{"compound": "LiBiZrTiO₆", "space_group": "Cm", "method": "GGA-PBE", "average of the 4 shortest interatomic distances from the Li site [Å]": 2.126}